- rhombohedral TiNbCAs (space group R3m): PET-OMat-S (machine-learned potential) Voigt–Reuss–Hill shear modulus 76.30 GPa, VRH Young's modulus 200.1 GPa, second-order elastic constant C11 272.3 GPa, second-order elastic constant C12 112.3 GPa, second-order elastic constant C13 141.0 GPa, second-order elastic constant C33 254.3 GPa
- trigonal indium gallium aluminum phosphide InGaAlP3 (space group P3m1): MACE-MPA-0 (machine-learned potential) K0 80 GPa